Computed values

In5MgLi (No. 123) / r2SCAN / share of sunlight that a flat surface absorbs: 16 % / plasmonic quality −ε1/ε2 at 250 nm: 3.84 / reflectance at 250 nm: 83 % / transmittance of daylight through a film 10 nm thick: 16 % / contrast of the reflectance between polarisations at 250 nm: 0 points / ratio of the second-greatest to the greatest of the three principal plasma energies: 0.95
CaMg4Pd (Cmcm) / r2SCAN / share of sunlight that a flat surface absorbs: 20 % / plasmonic quality −ε1/ε2 at 532 nm: 1.73 / reflectance at 532 nm: 78 % / transmittance of daylight through a film 10 nm thick: 33 % / contrast of the reflectance between polarisations at 532 nm: 7 points
BiSnMgBa (No. 139) / r2SCAN+rVV10 / share of sunlight that a flat surface absorbs: 56 % / plasmonic quality −ε1/ε2 at 555 nm: 0.00 / reflectance at 555 nm: 31 % / transmittance of daylight through a film 10 nm thick: 48 % / contrast of the reflectance between polarisations at 555 nm: 12 points / ratio of the second-greatest to the greatest of the three principal plasma energies: 1
Ga2Sr (No. 191) / r2SCAN / share of sunlight that a flat surface absorbs: 53 % / plasmonic quality −ε1/ε2 at 800 nm: 0.00 / reflectance at 800 nm: 47 % / transmittance of daylight through a film 10 nm thick: 44 % / contrast of the reflectance between polarisations at 800 nm: 22 points